Computed values

Calculations on PdBaSe in Cmcm with r2SCAN yield a magnetic moment of 0.0 μB/atom.
Calculations on Lu4CaCs2Te8 in Pmma with r2SCAN+rVV10 yield a density of 6.37 g/cm³, an energy above competing phases of 19 meV/atom and a cohesive energy of 4.42 eV/atom.
Calculations on the (10-14) surface of Ti2CO in R-3m (slab: large) with BEEF-vdW, on RPBE's structures yield an adsorption energy of H by BEEF-vdW of 0.12 eV.
With r2SCAN+U, we obtain for Mo2Ra3O9 in Cm (remark: without LO-TO splitting) a highest zone-center phonon of 857 cm-1.